First-principles data

Formula, Symmetry, Case, Functional, Remark, Workfunction [eV]
Fe2Ir(110) surface, C2/m, 5.3 Å film, HISS, -, 4.28
Ag8P(110) surface, I4/mmm, 12.1 Å film, HSE06 hybrid DFT, -, 4.15
CrRu2Zn(110) surface, P4/mmm, 6.1 Å film, DFT (PBEsol), -, 4.87
MnNiSe2(10-10) surface, P-3m1, 9.4 Å film, PBEsol+SOC, doubtful, 5.16
CuLa3(100) surface, Pnma, 3.5 Å film, r2SCAN+SOC, -, 2.70
EuGa(001) surface, C2/m, 5.2 Å film, HISS, -, 2.54
Sc2InSe, P63/mmc, "(11-20) surface, 3.6 Å film", HSE06 hybrid DFT, -, 3.69
PdPt(11-20) surface, P-6m2, 6.8 Å film, HSE06 hybrid DFT, -, 4.86